compound	symmetry	case	theory	remark	result
excess Co atom in non-crystalline AlN	-	mean over cells' lowest sites	HSE06 on r²SCAN geometries	not checked against measurements; a learned potential made the glass; charge or spin leaves the guest in some cells	(2+/3+) defect level above the top of the valence band 0.18 eV
HfO2	Pca21	La on Hf's site next to La on Hf's site, in its lowest form at each charge	DD-r²SCAN	the pair may not be bound; its two charges lie on unlike sites or axes; not checked against measurements	(2-/0) defect level above the top of the valence band 1.36 eV; pressure coefficient of ε(0/-2) − EV 10 meV/GPa; pressure dependence of the (0/-2) level depth below EC, d(EC − ET)/dP 1 meV/GPa
B1 magnesia	-	Na-Na pair (NaMg–NaMg), in its lowest form at each charge	DFT-HSE06	the pair may not be bound; not checked against measurements	(2-/-) defect level above the top of the valence band 0.98 eV; pressure coefficient of ε(-1/-2) − EV 8 meV/GPa; pressure dependence of the (-1/-2) level depth below EC, d(EC − ET)/dP 56 meV/GPa
wurtzite AlN	P63mc	Cl on N's site, net spin 0 μB at charge +2 and 1 μB at charge +1	DFT-r2SCAN	this method missed its lab check	(+/2+) defect level above the top of the valence band 4.05 eV; (+/2+) defect level below the bottom of the conduction band 0.86 eV
cubic Al3As4In	P-43m, cubic	Nb on the In site (NbIn), an ordered alloy	r²SCAN with HSE06 band edges	less sure for a partly filled d or f shell	(0/+) defect level above the top of the valence band 0.70 eV; (0/+) defect level below the bottom of the conduction band 1.45 eV
zinc-blende ZnS	F-43m, cubic	C on the S site (CS)	DFT-HSE06	the host's gap may be too narrow	(2+/3+) defect level above the top of the valence band 0.46 eV; (2+/3+) defect level below the bottom of the conduction band 2.92 eV; (2-/-) defect level above the top of the valence band 1.95 eV; (2-/-) defect level below the bottom of the conduction band 1.43 eV
cristobalite-like germanium diselenide	I-42d, tetragonal	F on the Se site (FSe)	r²SCAN+rVV10 with HSE06 band edges	a charge may not be stable; an unsure finite-size correction; may be too deep; this method missed its lab check	(3-/-) defect level above the top of the valence band 2.20 eV; (3-/-) defect level below the bottom of the conduction band 0.17 eV
Si2CN4	Aea2	Ru on C's site	r²SCAN with HSE06 band edges	less sure for a partly filled d or f shell; the host's gap may be too narrow	(0/+) defect level above the top of the valence band 2.09 eV; (0/+) defect level below the bottom of the conduction band 3.68 eV; (-/0) defect level above the top of the valence band 2.71 eV; (-/0) defect level below the bottom of the conduction band 3.06 eV
Al8SbAs7	F-43m	Be on Al's site, an ordered alloy, on the 16e site with 3 As + 1 Sb neighbours at a mean 2.49 Å	DFT-HSE06	may be too deep; not checked against measurements	(-/0) defect level above the top of the valence band 0.24 eV; (-/0) defect level below the bottom of the conduction band 1.42 eV
A-type lanthanum(III) oxide	-	Hf-Sr pair (HfLa–SrLa), in its lowest form at each charge	DFT-HSE06	not checked against measurements	(2-/-) defect level above the top of the valence band 4.99 eV
monoclinic Al7N8Sc	Cm, monoclinic	Be on the Al site (BeAl), an ordered alloy, on the 2a site with 4 N neighbours at a mean 1.91 Å	DD-RSH-CAM	the carriers may be the host's own; a charge may not be stable; this method missed its lab check	(0/+) defect level above the top of the valence band 0.89 eV
trigonal yttrium oxyfluoride	-	Ir on the Y site (IrY)	r²SCAN with HSE06 band edges	spin-orbit coupling matters here, and is left out; less sure for a partly filled d or f shell; the host's gap may be too narrow	(-/0) defect level above the top of the valence band 3.12 eV; (-/0) defect level below the bottom of the conduction band 3.52 eV; (2-/-) defect level above the top of the valence band 3.83 eV; (2-/-) defect level below the bottom of the conduction band 2.81 eV
BN	F-43m	C on N's site next to C on N's site, in its lowest form at each charge	DD-r²SCAN	not checked against measurements	(0/+) defect level above the top of the valence band 0.45 eV; pressure coefficient of ε(+1/0) − EV -8 meV/GPa; pressure dependence of the (+1/0) level depth below EC, d(EC − ET)/dP 12 meV/GPa
ferroelectric lithium tantalate	R3c, rhombohedral	vanadium on the Ta site	DFT-HSE06	a less sure level; less sure for a partly filled d or f shell; the carriers may be the host's own; a charge may not be stable; the host's gap is unsure; this method missed its lab check	(0/2+) defect level above the top of the valence band 1.32 eV; (0/2+) defect level below the bottom of the conduction band 4.10 eV
tetragonal hafnium orthosilicate	I41/amd, tetragonal	Si-vacancy pair (SiHf–VHf), in its lowest form at each charge	DD-r²SCAN	not checked against measurements	(2-/-) defect level above the top of the valence band 2.35 eV; pressure coefficient of ε(-1/-2) − EV 12 meV/GPa; pressure dependence of the (-1/-2) level depth below EC, d(EC − ET)/dP 12 meV/GPa
cubic Al3GaP4	P-43m, cubic	Ir on the Al site (IrAl), an ordered alloy	r²SCAN with HSE06 band edges	spin-orbit coupling matters here, and is left out; less sure for a partly filled d or f shell	(+/2+) defect level above the top of the valence band 0.43 eV; (+/2+) defect level below the bottom of the conduction band 1.87 eV; (0/+) defect level above the top of the valence band 1.02 eV; (0/+) defect level below the bottom of the conduction band 1.29 eV; (-/0) defect level above the top of the valence band 1.56 eV; (-/0) defect level below the bottom of the conduction band 0.75 eV
wurtzite BeO	-	silver substitutional on beryllium	r²SCAN with HSE06 band edges	less sure for a partly filled d or f shell; the carriers may be the host's own; a charge may not be stable; the host's gap may be too narrow; this method missed its lab check	(+/2+) defect level above the top of the valence band 0.73 eV; (+/2+) defect level below the bottom of the conduction band 8.83 eV
cubic cadmium(II) sulfide	F-43m, cubic	Bi on the S site (BiS)	r²SCAN with HSE06 band edges	spin-orbit coupling matters here, and is left out; a charge may not be stable; this method missed its lab check	(+/2+) defect level above the top of the valence band 0.47 eV; (+/2+) defect level below the bottom of the conduction band 1.64 eV
an extra Be atom in hydrogenated amorphous silicon nitride (SiN:H) with 20% H	-	mean over cells' lowest sites	DD-PBE0 on r²SCAN geometries	not checked against measurements; the glass is a bond-switching model; the guest binds to a flaw of the glass in some cells	(0/2+) defect level above the top of the valence band 2.29 eV
HZO	Pc, monoclinic	Hf vacancy (VHf), net spin 1 μB at charge -3 and 0 μB at charge -4	HISS	one charge is never the lowest (negative U); this method missed its lab check	(4-/3-) defect level above the top of the valence band 2.34 eV; (4-/3-) defect level below the bottom of the conduction band 4.15 eV
c-indium sesquioxide	-	Co on the In site (CoIn), on the In site with 6 O neighbours at a mean 2.18 Å, net spin 1 μB at charge +1 and 2 μB at charge 0, in a metastable form at charge 0	HISS	a lower electronic state was found; this method missed its lab check	(0/+) defect level above the top of the valence band 1.26 eV; (0/+) defect level below the bottom of the conduction band 2.29 eV
alpha-Al2O3	R-3c	Tc on Al's site, in its lowest form at each charge	DFT-HSE06	not checked against measurements	(0/+) defect level above the top of the valence band 3.97 eV; pressure coefficient of ε(+1/0) − EV 4 meV/GPa; pressure dependence of the (+1/0) level depth below EC, d(EC − ET)/dP 47 meV/GPa
4H-silicon carbide	P63mc, hexagonal	B-Mg pair (BC–MgSi), on the quasi-cubic site of C and the quasi-cubic site of Si, net spin 1 μB at charge -2 and 0 μB at charge -3	DD-r²SCAN	the pair isn't bound at some charges	(3-/2-) defect level above the top of the valence band 3.26 eV; (3-/2-) defect level below the bottom of the conduction band 0.24 eV
cubic CdMg3Te4	P-43m, cubic	Pt on the Cd site (PtCd), an ordered alloy	r²SCAN+rVV10 with HSE06 band edges	spin-orbit coupling matters here, and is left out; less sure for a partly filled d or f shell; the host's gap may be too narrow	(0/+) defect level above the top of the valence band 0.71 eV; (0/+) defect level below the bottom of the conduction band 2.04 eV; (-/0) defect level above the top of the valence band 1.67 eV; (-/0) defect level below the bottom of the conduction band 1.08 eV; (2-/-) defect level above the top of the valence band 2.35 eV; (2-/-) defect level below the bottom of the conduction band 0.40 eV